Simulation summary

cubic NaRa₂O₆Br (space group Fm3̄m) (-1.5% (001) biaxial strain, out-of-plane dimension fixed) was studied in HSE06, where its calculated band-gap energy equals 2.9 eV. Within optB88-vdW, monoclinic SnMoS₄ (tin molybdenum sulfide) (space group Pm) is found to have a V/N of 22 A^3/atom. hexagonal Lu₃Y₂GaN₆ (lutetium yttrium gallium nitride) (space group P6̄m2) (at the lattice parameters of Sc₃Y₂GaN₆) was studied in SCAN, where its calculated band-gap energy equals 1.2 eV. orthorhombic Zr₃NiO (zirconium nickel oxide) (space group Cmcm) ((001) in-plane biaxial strain of +2%) was studied in optB88-vdW, where its average DOS within approximately ±0.2 eV of the Fermi level equals 0.758 states/eV per atom.